Computed values

Sc₆InAl₅ in Immm, neutral In on the Al site (site 1 of 3), 24-atom cell, from the pure elements by PET-OMAD-S (machine-learned potential) → formation energy 0.04 eV
Sc₃ZrO₆ in P2₁/m, neutral Sc vacancy (site 1 of 3), 40-atom cell, from the pure elements by TM (remark: doubtful: it includes the strain energy of another functional's geometry) → formation energy 3.64 eV
Y₂SnN in R-3m, neutral Sn vacancy, 28-atom cell, from the pure elements by DFT-r2SCAN → formation energy 2.11 eV
Sc₂AsSe in P4/mmm, neutral Se vacancy, 32-atom cell, from the pure elements by DFT-HSE06 (remark: doubtful: it includes the strain energy of another functional's geometry) → formation energy 4.16 eV
Ba₂CdSe₂F₂ in P-4m2, neutral Se vacancy, 28-atom cell, from the pure elements by r2SCAN+D3(BJ) → formation energy 3.45 eV
Mn₃WO₆ in R-3, neutral Mn interstitial, 40-atom cell, from the pure elements by r2SCAN+rVV10 (remark: not the ground state; doubtful: it includes the strain energy of another functional's geometry) → formation energy 2.09 eV
Ti3Pd4Al in Pmma, neutral Ti-on-Al antisite, 32-atom cell, from the pure elements by r2SCAN+rVV10 (remark: doubtful: it includes the strain energy of another functional's geometry) → formation energy 0.45 eV
Ta2Nb4Si5 in C2/c, neutral Si vacancy (next to 5 Nb, 3 Si and 2 Ta), 44-atom cell, from the pure elements by DFT-r2SCAN → formation energy 2.26 eV